DFT results

Q: What does r²SCAN give for an In atom (bonded to 5 O; 2.84 Å from the defect) at interstitial H (charge +1; as a hydroxyl; nearest metals Ga at 2.3 Å, In at 2.8 Å, In at 2.9 Å, In at 3.2 Å and In at 3.3 Å) in low-density amorphous InGaZnO4 (5.53 g/cm³) (remark: such values missed their lab check, which had only other elements; a learned potential made the glass; the sign means little, as η is near 1)?
A: The ¹¹⁵In nuclear quadrupole coupling constant (C_Q) is 112 MHz and the electric-field-gradient (EFG) asymmetry η is 0.91.